Relaxed structures from a DFT study of an N vacancy near the interface of SiO2 on the polar faces of GaN

They can include metastable forms and reference structures, such as a clean host or a free molecule. Learned potentials proposed many of the starting structures, and made any amorphous part.

A periodic cell (Ga158H12N149O146Si66, net moment 1 μB), relaxed in HSE06:
531
Lattice="11.0371 11.4701 0 -11.9201 11.4701 0 0.483 -0.349 25.1699" pbc="T T T"
N -9.189 8.859 0.442
N -3.027 7.22 0.511
N 2.352 8.846 0.464
N -3.52 18.732 0.511
N -6.893 11.114 0.615
N -2.107 4.205 0.704
N 3.15 5.688 0.688
N 0.112 6.495 0.707
N -6.077 8.017 0.693
N 4.571 11.259 0.718
N -2.561 15.679 0.691
N -5.675 16.315 0.739
N 5.795 16.365 0.749
N 2.761 17.228 0.731
N -0.351 17.97 0.725
N -0.756 9.577 0.823
N -1.227 21.052 0.835
N -1.175 1.207 0.919
N 0.985 3.464 0.86
N -3.762 10.357 0.855
N 7.719 10.406 0.863
N -10.044 11.934 0.857
N 1.44 11.946 0.858
N -1.621 12.675 0.908
N -4.734 13.39 0.906
N 6.753 13.431 0.917
N 0.55 14.956 0.858
N -7.825 14.181 0.971
N 3.645 14.243 0.986
Ga 4.986 6.243 1.237
Ga -7.415 9.351 1.223
Ga 4.118 9.445 1.175
Ga -3.477 5.449 1.266
Ga 1.881 7.06 1.264
Ga -1.227 7.749 1.25
Ga -4.289 8.554 1.329
Ga -10.463 10.096 1.327
Ga 1.046 10.094 1.315
Ga -3.935 16.931 1.254
Ga 1.416 18.55 1.272
Ga -1.699 19.228 1.26
Ga -2.504 2.459 1.448
Ga 2.742 3.978 1.442
Ga -0.363 4.755 1.362
Ga 7.132 8.618 1.403
Ga -5.169 11.583 1.396
Ga 6.326 11.634 1.446
Ga -8.213 12.348 1.362
Ga 3.233 12.43 1.421
Ga -2.959 13.921 1.431
Ga -0.822 16.226 1.365
Ga 4.543 17.683 1.377
Ga 0.552 1.709 1.511
Ga -2.023 10.899 1.49
Ga 9.45 10.913 1.51
Ga 0.106 13.186 1.499
Ga -6.057 14.647 1.534
Ga 5.422 14.68 1.539
Ga 2.295 15.501 1.456
N 4.981 6.283 3.23
N 1.892 7.056 3.242
N -1.233 7.787 3.239
N -7.397 9.325 3.223
N 4.102 9.331 3.196
N -3.868 16.985 3.246
N -1.675 19.259 3.248
N -0.339 4.738 3.319
N -3.429 5.509 3.257
N -4.298 8.545 3.281
N 1.022 10.082 3.278
N -8.251 12.364 3.339
N -0.788 16.206 3.321
N 4.534 17.738 3.318
N 1.445 18.53 3.253
N 0.572 21.55 3.286
N 0.578 1.69 3.429
N -2.532 2.456 3.399
N 2.76 3.984 3.37
N 7.214 8.566 3.352
N -2.065 10.855 3.413
N 9.417 10.865 3.431
N -5.177 11.597 3.352
N 6.315 11.616 3.386
N 3.219 12.387 3.376
N 0.13 13.16 3.42
N -2.98 13.921 3.384
N -6.063 14.67 3.442
N 2.309 15.466 3.385
N 5.414 14.678 3.451
Ga 3.225 5.785 3.914
Ga 0.117 6.535 3.9
Ga -2.977 7.273 3.934
Ga -6.073 8.059 3.925
Ga 5.417 8.057 3.899
Ga -9.139 8.826 3.935
Ga 2.353 8.824 3.911
Ga -0.738 9.55 3.941
Ga -5.623 16.492 3.942
Ga -0.331 18.004 3.905
Ga -1.194 1.188 4.035
Ga 0.993 3.489 3.997
Ga -2.109 4.259 3.966
Ga -5.171 5.014 3.985
Ga -3.847 10.323 3.969
Ga 7.643 10.343 4.009
Ga -6.943 11.085 3.963
Ga 4.541 11.095 3.963
Ga -10.017 11.855 3.971
Ga 1.452 11.858 3.978
Ga -1.644 12.652 4.019
Ga -4.738 13.381 4.008
Ga 6.745 13.399 4.029
Ga -7.846 14.156 4.002
Ga 3.63 14.176 4.026
Ga 0.542 14.956 4.002
Ga -2.562 15.723 3.958
Ga 2.763 17.258 3.955
Ga -3.409 18.737 3.952
Ga -1.186 21.022 3.954
N 0.992 3.471 5.927
N -2.112 4.256 5.915
N -5.18 5.013 5.931
N 3.23 5.771 5.869
N 0.124 6.53 5.871
N -2.977 7.284 5.897
N -6.059 8.057 5.897
N 5.42 8.055 5.882
N -9.134 8.834 5.896
N 2.35 8.836 5.878
N -0.734 9.562 5.894
N -3.847 10.328 5.924
N -6.939 11.093 5.926
N 4.541 11.097 5.927
N -10.031 11.857 5.922
N 1.444 11.858 5.926
N -4.752 13.391 5.942
N 0.547 14.939 5.931
N -2.558 15.721 5.909
N -5.625 16.484 5.9
N 2.78 17.242 5.9
N -0.321 17.999 5.878
N -3.414 18.749 5.911
N -1.177 21.033 5.906
N 7.635 10.338 5.954
N -1.641 12.639 5.966
N 9.841 12.644 5.979
N 6.727 13.401 5.96
N -7.849 14.168 5.95
N 3.629 14.176 5.969
Ga 2.748 4.006 6.543
Ga -0.334 4.741 6.527
Ga 1.908 7.044 6.487
Ga -1.211 7.797 6.531
Ga -2.068 10.823 6.539
Ga -2.988 13.928 6.531
Ga 8.495 13.934 6.543
Ga -6.067 14.698 6.54
Ga -0.783 16.209 6.528
Ga 1.457 18.515 6.507
Ga -1.653 19.266 6.542
Ga 0.593 1.682 6.566
Ga -3.43 5.519 6.591
Ga 4.98 6.279 6.557
Ga -4.295 8.553 6.566
Ga 7.182 8.551 6.562
Ga -7.372 9.315 6.574
Ga 4.11 9.314 6.564
Ga 1.013 10.082 6.567
Ga 9.416 10.828 6.556
Ga -5.169 11.604 6.563
Ga 6.308 11.611 6.574
Ga -8.274 12.368 6.554
Ga 3.203 12.37 6.555
Ga 0.144 13.149 6.566
Ga 5.411 14.7 6.564
Ga 2.298 15.475 6.561
Ga -3.878 16.982 6.583
Ga 4.536 17.75 6.574
Ga 0.569 21.556 6.576
N 1.926 7.047 8.418
N 1.482 18.518 8.434
N 0.606 1.671 8.522
N 2.716 4.014 8.485
N -0.341 4.718 8.47
N 4.986 6.274 8.522
N -1.219 7.8 8.485
N -4.285 8.558 8.531
N 7.193 8.557 8.529
N -7.356 9.315 8.549
N 4.124 9.316 8.541
N 1.013 10.091 8.543
N -2.048 10.81 8.489
N 9.435 10.813 8.501
N -5.159 11.609 8.518
N 6.318 11.613 8.528
N -8.281 12.372 8.504
N 3.196 12.374 8.506
N 0.16 13.14 8.521
N -3.003 13.925 8.458
N 8.477 13.928 8.468
N -6.079 14.703 8.49
N 5.398 14.704 8.508
N 2.27 15.484 8.5
N -0.786 16.187 8.471
N -3.895 16.979 8.547
N 4.542 17.744 8.536
N -1.66 19.271 8.494
N -3.451 5.512 8.554
N 0.572 21.563 8.551
Ga 0.157 6.523 8.99
Ga -1.657 12.643 9.006
Ga 9.826 12.647 9.012
Ga -7.873 14.202 9.05
Ga -0.287 17.991 8.999
Ga -2.109 4.226 9.126
Ga 2.33 8.795 9.131
Ga -6.935 11.134 9.119
Ga 4.541 11.134 9.119
Ga -4.761 13.421 9.119
Ga 6.719 13.423 9.13
Ga 3.602 14.201 9.061
Ga -2.555 15.692 9.121
Ga 1.887 20.267 9.141
Ga 0.975 3.464 9.177
Ga 3.212 5.775 9.164
Ga -2.97 7.286 9.193
Ga -6.02 8.026 9.204
Ga 5.458 8.026 9.194
Ga -0.733 9.544 9.198
Ga -3.808 10.342 9.159
Ga 7.671 10.342 9.158
Ga -10.015 11.867 9.224
Ga 1.461 11.865 9.22
Ga 0.527 14.931 9.183
Ga -5.661 16.456 9.23
Ga 5.819 16.459 9.241
Ga 2.768 17.245 9.178
Ga -3.414 18.753 9.189
Ga -1.173 21.014 9.208
N 0.219 6.523 10.856
N -1.691 12.654 10.882
N 9.791 12.657 10.887
N -7.935 14.23 10.934
N 3.542 14.23 10.945
N -0.223 17.99 10.864
N -2.125 4.209 11.063
N 3.225 5.768 11.088
N 2.37 8.802 11.08
N -3.74 10.37 11.106
N 7.74 10.37 11.104
N -6.947 11.151 11.101
N 4.531 11.151 11.102
N -4.799 13.427 11.068
N 6.681 13.43 11.076
N -2.569 15.676 11.058
N 2.782 17.236 11.101
N 1.929 20.272 11.09
N 0.896 3.432 11.199
N -2.972 7.273 11.17
N -5.997 8.052 11.224
N 5.482 8.052 11.214
N -0.69 9.487 11.239
N 0.45 14.899 11.204
N -5.707 16.426 11.244
N -3.414 18.739 11.167
N -1.13 20.957 11.248
N -9.992 11.876 11.281
N 1.484 11.875 11.278
N 5.773 16.427 11.252
Ga -7.353 9.341 11.463
Ga 4.125 9.34 11.458
Ga -0.377 4.845 11.594
Ga -0.822 16.312 11.596
Ga 0.434 1.576 11.692
Ga -1.133 7.598 11.656
Ga -1.942 10.908 11.664
Ga 9.538 10.91 11.665
Ga -5.124 11.631 11.687
Ga 6.356 11.631 11.684
Ga -8.175 12.52 11.723
Ga 3.301 12.517 11.725
Ga -0.011 13.043 11.689
Ga -3.002 13.885 11.65
Ga 8.479 13.888 11.655
Ga -6.205 14.59 11.711
Ga 5.273 14.59 11.72
Ga -1.576 19.066 11.66
Ga 2.715 4 11.775
Ga -3.461 5.452 11.765
Ga 1.892 7 11.768
Ga 2.269 15.468 11.786
Ga -3.904 16.919 11.762
Ga 1.448 18.47 11.778
Ga 4.91 6.269 11.947
Ga -4.21 8.623 11.877
Ga 7.269 8.621 11.867
Ga 1.093 10.033 11.915
Ga 0.653 21.504 11.924
Ga 4.469 17.737 11.959
O -0.852 6.044 13.047
O -1.298 17.51 13.049
O -0.96 11.804 13.167
O 10.528 11.81 13.168
O -7.049 13.524 13.198
O 4.43 13.529 13.205
H 2.729 3.933 13.304
H 1.672 6.936 13.282
H 2.272 15.4 13.316
H 1.224 18.405 13.291
O -5.271 11.321 13.43
O 6.215 11.322 13.427
O -2.969 13.469 13.414
O 8.513 13.469 13.417
O -3.291 5.309 13.555
O -3.734 16.768 13.552
O -4.077 8.956 13.667
O 7.409 8.952 13.656
O -9.998 9.763 13.668
O 1.472 9.761 13.661
O 4.788 6.383 13.772
O 4.35 17.829 13.786
Si -1.872 5.579 14.237
Si -2.091 12.405 14.235
Si 9.394 12.405 14.235
Si -2.317 17.043 14.238
Si -4.402 10.373 14.387
Si 7.086 10.369 14.376
O -2.976 11.132 14.727
O 8.513 11.125 14.718
Si -6.972 13.887 14.804
Si 4.51 13.891 14.81
O 3.147 8.06 14.918
Si 2.383 9.482 14.943
O 3.556 10.615 14.948
O -5.867 15.092 14.88
O 5.616 15.094 14.889
O 2.726 19.529 14.907
O -1.334 4.251 14.959
Si -9.094 9.471 14.953
O -7.936 10.617 14.986
O -1.774 15.72 14.964
Si 3.927 6.661 15.109
Si 3.493 18.125 15.121
O 2.817 5.473 15.302
O -1.856 6.819 15.276
O -8.417 14.378 15.332
O 3.066 14.38 15.345
O 2.378 16.944 15.333
O -2.305 18.286 15.274
O -1.331 13.151 15.45
O -0.892 1.681 15.454
O 0.979 3.497 15.675
O 6.122 10.243 15.684
O -5.365 10.251 15.698
O -6.51 12.658 15.732
O 4.973 12.654 15.728
O 0.538 14.968 15.696
Si -0.586 3.203 15.927
Si 2.487 4.019 15.922
Si -1.029 14.671 15.933
Si 2.048 15.486 15.946
O -4.103 5.827 16.038
Si -6.737 11.069 15.98
Si 4.749 11.062 15.953
O -4.551 17.29 16.032
Si -5.147 15.766 16.167
Si 6.338 15.772 16.173
O 1.538 9.565 16.306
O 1.088 20.981 16.31
Si -2.953 6.928 16.444
Si -3.404 18.393 16.439
O -6.687 6.765 16.536
O 4.785 6.761 16.523
O -3.277 8.504 16.675
O 8.182 8.498 16.667
O -4.021 14.75 16.708
O 7.465 14.756 16.711
O -0.964 9.848 16.871
O -1.417 21.292 16.86
O -6.297 15.897 17.303
O 5.188 15.9 17.311
O -1.126 3.341 17.465
O 2.607 4.127 17.506
Si -2.442 9.632 17.503
Si 0.509 9.573 17.521
Si 9.022 9.623 17.491
O -7.215 10.787 17.497
O 4.268 10.76 17.465
O -1.577 14.802 17.468
O 2.17 15.578 17.532
Si 0.051 21.009 17.517
O -3.353 10.954 17.693
O 8.124 10.955 17.676
Si 5.272 5.921 17.844
O -2.357 6.446 17.866
Si 4.835 17.392 17.856
O -2.806 17.916 17.863
Si -2.651 3.192 18.047
Si -3.105 14.658 18.047
O 0.558 8.151 18.317
O 0.083 19.591 18.323
O -10.57 10.749 18.528
O 0.926 10.77 18.547
O -4.869 6.412 18.69
O 6.602 6.415 18.678
O -3.356 13.276 18.823
O 8.143 13.274 18.817
Si 2.754 4.855 18.918
O 4.067 5.811 18.908
Si 2.322 16.313 18.942
O 3.627 17.279 18.918
O -2.081 9.19 19.023
O 9.373 9.181 19.013
Si -7.025 11.259 19.032
Si 4.456 11.266 18.986
Si -3.896 11.768 19
Si 7.581 11.773 18.98
O -3.112 4.346 19.097
Si -3.335 5.953 19.062
O 5.992 11.73 19.135
O -3.564 15.817 19.093
Si -3.787 17.424 19.058
O 1.474 5.789 19.239
O -5.481 11.696 19.175
O 3.555 12.596 19.208
O -7.905 12.598 19.284
O 1.031 17.236 19.263
Si 1.012 7.291 19.617
Si 0.543 18.735 19.625
O 2.929 3.63 19.935
O -7.453 10.015 20.008
O 4.057 10.037 19.992
Si -10.721 11.31 20.046
O 2.523 15.093 19.966
Si 0.786 11.307 20.075
O 1.652 1.381 20.242
O 2.288 8.035 20.271
O -3.29 11.086 20.345
O 8.157 11.073 20.33
O 1.244 12.846 20.282
Si -8.787 13.543 20.27
Si 2.731 13.525 20.258
O 1.811 19.498 20.268
Si -2.02 10.098 20.369
Si 9.437 10.095 20.354
O -2.864 6.61 20.451
O -0.745 11.076 20.508
O 10.701 11.088 20.473
O -3.329 18.083 20.451
O -0.235 7.137 20.663
O -0.703 18.576 20.674
Si -8.612 9.36 20.949
Si 2.916 9.366 20.946
O -9.791 10.459 21.05
O 1.725 10.45 21.067
Si -1.705 7.359 21.297
Si -2.171 18.826 21.305
O -1.995 8.942 21.481
O -2.439 20.416 21.471
O 3.615 13.546 21.606
O -7.981 13.635 21.663
O -6.586 11.486 22.343
O -8.247 8.926 22.479
O 3.357 8.934 22.461
O 4.859 11.371 22.475
O -1.829 6.763 22.824
Si -7.113 12.919 22.8
Si 4.408 12.879 22.822
O -2.332 18.257 22.84
O -5.764 8.951 23.419
O 4.932 4.494 23.521
O -0.456 4.616 23.536
O 2.269 4.913 23.529
O 1.231 7.613 23.504
O 5.623 13.671 23.546
O 4.455 15.903 23.544
O -0.893 16.099 23.528
O 0.676 19.115 23.521
O -1.705 2.236 23.63
O -3.138 4.402 23.639
O 6.917 6.614 23.648
O -5.91 13.688 23.567
O -2.12 13.714 23.615
O -3.585 15.863 23.609
O 1.875 16.51 23.583
O 1.108 1.178 23.744
O -4.507 6.564 23.659
O 4.126 6.861 23.7
O 0.675 12.593 23.725
O -3.177 8.641 23.832
Si 2.402 8.659 23.782
O 8.206 8.69 23.782
Ga -5.886 10.689 23.791
O -1.581 10.651 23.845
O 9.863 10.675 23.833
O -4.144 11.22 23.823
O 7.263 11.175 23.804
O 3.841 18.36 23.801
Si 1.837 20.171 23.79
Ga 0.769 5.881 23.918
Si -2.959 7.058 23.942
O -9.853 10.195 23.882
O 1.764 10.17 23.892
O -8.239 12.488 23.949
Ga 0.312 17.37 23.937
Si -3.458 18.593 23.95
Ga 5.541 10.661 23.964
O 3.235 12.564 23.958
Si -2.147 15.254 24.035
Ga -5.322 15.422 23.975
Ga 6.148 15.442 23.967
Ga -0.634 0.902 24.117
Si -1.704 3.776 24.051
Si 3.698 5.305 24.066
Si -5.746 7.551 24.094
Ga -1.071 12.362 24.105
Si 3.326 16.844 24.107
Si 5.581 7.242 24.346
Si -3.045 10.168 24.258
Si 8.409 10.19 24.268
Si -9.623 11.741 24.269
Si 1.891 11.733 24.266
O 5.511 8.844 24.444
H 1.484 3.064 25.008
H -0.329 9.35 24.978
H 1.058 14.559 25.007
H -0.797 20.827 24.991
H -4.283 13.002 25.053
H 7.194 13.034 25.064
H -7.262 13.845 25.128
H 4.178 13.884 25.14
